Simulation summary

At the HSE06 level, half-Heusler FeTiTe shows a theoretical direct band gap of 2.63 eV.
According to r²SCAN, the (10-17) face of CdI (space group R-3m) has a specific surface energy of 0.1 J/m^2.
At the HSE06 level, HfSnO4 (space group P2_12_12) shows a theoretical band gap of 4.9 eV.
According to r²SCAN, lithium niobite (LiNbO2) has a high-frequency dielectric constant ε∞ (r2SCAN) of 8.27.